AlF3, knocked-on fluorine atom, α-AlF3, CN = 2 (Al), 176 atoms, 0 K, knock-on ~3° from [-1010], 78° from the closest bond, miss distance 0.2 Å to the F atom 3.4 Å in front, one MD run with 20.6 eV PKA energy by r2SCAN molecular dynamics -> recoil atom displacement after 3.11 fs 0.45 angstrom, recoil atom displacement after 4.67 fs 0.67 angstrom, recoil atom displacement after 6.25 fs 0.88 angstrom, recoil atom displacement after 9.51 fs 1.31 angstrom, recoil atom displacement after 13.91 fs 1.82 angstrom, recoil atom displacement after 20.28 fs 2.29 angstrom